Task: estimate the r2SCAN ΔSCF on r2SCAN+rVV10 geometries result for a surface Cu atom (bonded to 9 Cu, and to Sb of the adsorbate; level with the adsorbate-free surface's top heavy atom; one of 3 alike) beside reacted SbI3 (split into Sb (on Cu) and 3 × I (on Cu)) on adsorbate-free Cu(111) (θ = 1.14 nm⁻²) (remark: its lab check passed, but had no case like this; other products may be lower).
Answer: binding energy of the Cu 2p3/2 photoemission line (zero at the Fermi level, calibrated using one measured line) 932.88 eV, Cu 2p3/2 binding energy shift relative to the substrate peak 0.08 eV, initial-state Cu 2p3/2 chemical shift referenced to the substrate signal 0.10 eV and ΔBE_final(Cu 2p3/2) vs. substrate peak -0.02 eV